First-principles data

crystal & system & functional & remark & result \\
\hline
restructured amorphous Si3N4 with fluorine and NH & one impact of a neutral 25 eV Ne atom, vertical incidence, aimed 0.1 Å from the highest Si, line passing 0.69 Å from an F at z = +0.6 Å and 0.10 Å from an Si at z = −0.8 Å (z up from the top), slab 0 K, depth below the host's top atom, negative above & r²SCAN molecular dynamics & one trajectory, not a mean; a learned potential made the glass & kinetic energy of the target slab 0.8 fs into the simulation 0.00 eV; kinetic energy of the target slab 5 fs into the simulation 0.00 eV; kinetic energy of the target slab 9.3 fs into the simulation 0.10 eV; kinetic energy of the target slab 13.2 fs into the simulation 3.81 eV; kinetic energy of the target slab 15.8 fs into the simulation 10.12 eV; kinetic energy of the target slab 22.7 fs into the simulation 13.69 eV \\
Si(100)-(2×1), with one F on each dimer atom & one impact of a neutral 25 eV Kr atom, incident along the normal, on a line that passes 1.31 Å from Si 2.5 Å below the top and 0.63 Å from Si 3.9 Å below the top, slab at 0 K, depths below the host's highest atom, negative above it & r²SCAN molecular dynamics & one trajectory, not a mean & kinetic energy of the target slab 1.3 fs into the simulation 0.00 eV; kinetic energy of the target slab 9.8 fs into the simulation 0.00 eV; kinetic energy of the target slab 18.4 fs into the simulation 0.02 eV; kinetic energy of the target slab 27.2 fs into the simulation 0.20 eV; kinetic energy of the target slab 36.1 fs into the simulation 0.90 eV; kinetic energy of the target slab 45.1 fs into the simulation 1.43 eV \\